First-principles data

With r2SCAN+rVV10, against HSE06's band edges, we obtain for hydrogen in an interstitial position (H_{i}) in Sr3Ga2N4 [Pnna] a depth of the defect's deepest level from the nearer band edge of 0.51 eV, a donor transition level below the conduction band minimum of 0.51 eV, an acceptor transition level relative to the valence band maximum of 2.30 eV and a formation energy of H_i⁺ at the VBM of -1.09 eV. Calculations on hydrogen in an interstitial position (H_{i}) in As4Se3 [Pnma] with r2SCAN+rVV10, against HSE06's band edges (remark: relaxed again to a volume 10% larger than its try's) yield a depth of the defect's deepest level from the nearer band edge of 0.91 eV, a donor transition level below the conduction band minimum of 1.13 eV, an acceptor transition level relative to the valence band maximum of 1.24 eV and a formation energy of H_i⁺ at the VBM of 0.77 eV. With r2SCAN, against HSE06's band edges, we obtain for silver substituting for tellurium (AgTe) in TeSO4 [Cc] a depth of the defect's deepest level from the nearer band edge of 1.67 eV. With r2SCAN, against HSE06's band edges, we obtain for molybdenum substituting for copper (MoCu) in Cu3In2GaSe6 [C2] a depth of the defect's deepest level from the nearer band edge of 0.34 eV.